We ran DFT-PBEsol on stannite Ag2CoSnS4 and found that its V/N is 21.5 Å^3/atom.
We ran SevenNet-l3i5 (machine-learned potential) on Ba2ZrVS6 (P-3m1) (remark: without LO-TO splitting) and found that its top zone-centre optical mode is 367 cm^-1.